Calculated properties

Formula & System & Method & Remark & Thermodynamic threshold energy at 0 K [eV] \\
\hline
OH⁻ formation from gaseous B(OH)$_{2}$ by electron-induced ion-pair dissociation, leaving B(OH)⁺ & - & B2GP-PLYP-D3(BJ)//ωB97X-D3(BJ) & not checked against measurements & 12.04 \\
dissociative electron capture by gaseous Sb(CF$_{3}$)Cl$_{2}$ to give Sb(CF$_{3}$)Cl⁻ and atomic chlorine & - & ωB97M-V//ωB97X-D3(BJ) & not checked against measurements & 1.15 \\
the gas-phase dissociative ionization e⁻ + LaCl3(NHMe2) → LaCl3⁺ + HNMe2 + 2 e⁻ & - & B2GP-PLYP-D3(BJ)//ωB97X-D3(BJ) & not checked against measurements & 11.66 \\
gas-phase dissociative electron attachment e⁻ + WCl5(SMe) → WCl4(SMe) + Cl⁻ & - & ωB97M-V//ωB97X-D3(BJ) & not checked against measurements; far from the other functionals & -1.96 \\
gas-phase dissociative electron attachment e⁻ + BCl3(NCMe) → BCl2(NCMe)⁻ + Cl & NCMe: acetonitrile & ωB97M-V//ωB97X-D3(BJ) & not checked against measurements & 2.11 \\
reaction SiHBr$_{3}$(g) + e⁻ → SiHBr$_{2}$(g) + Br⁻(g) & - & ωB97M-V//ωB97X-D3(BJ) & not checked against measurements & 0.63 \\
electron-impact cracking of SiFBr gas to SiBr⁺ + F + 2e⁻ & - & CCSD(T)//ωB97X-D3(BJ) & not checked against measurements & 13.52 \\
gas-phase dissociative ionization e⁻ + Ga(allyl)Me → Ga(allyl) + CH3⁺ + 2 e⁻ & - & CCSD(T)//ωB97X-D3(BJ) & not checked against measurements & 10.98 \\
gas-phase dissociative ionization e⁻ + SiF2(NHMe) → SiF(NHMe)⁺ + F + 2 e⁻ & - & B2GP-PLYP-D3(BJ)//ωB97X-D3(BJ) & not checked against measurements & 13.44 \\
the gas-phase dissociative ionization e⁻ + Mo(EtCp)H2 → MoH2⁺ (rearranged) + EtCp + 2 e⁻ & - & PBE0-D3(BJ)//ωB97X-D3(BJ) & not checked against measurements & 10.47 \\
dissociative electron capture by gaseous NbH$_{2}$ to give NbH⁻ and atomic hydrogen & - & ωB97M-V//ωB97X-D3(BJ) & not checked against measurements; a ground state's spin is unsure & 2.04 \\
the gas-phase dissociative electron attachment e⁻ + AlCl3(thf) → AlCl3⁻ + THF & thf: tetrahydrofuran & PBE0-D3(BJ)//ωB97X-D3(BJ) & not checked against measurements & 0.10 \\
gas-phase dissociative ionization e⁻ + Mo(PhEt)2 → Mo(PhEt)⁺ + PhEt + 2 e⁻ & PhEt: ethylbenzene & PBE0-D3(BJ)//ωB97X-D3(BJ) & not checked against measurements & 9.31 \\
appearance of H⁺ from gaseous SiHFBr$_{2}$ under electron impact (co-products: SiFBr$_{2}$ + 2 e⁻) & - & ωB97M-V//ωB97X-D3(BJ) & not checked against measurements & 17.36 \\
gas-phase dissociative electron attachment e⁻ + Se(tBu)Cl → SeCl⁻ + tBu & - & ωB97M-V//ωB97X-D3(BJ) & not checked against measurements & 0.11 \\
the gas-phase dissociative electron attachment e⁻ + SiFI → SiF + I⁻ & - & CCSD(T)//ωB97X-D3(BJ) & not checked against measurements & 0.08 \\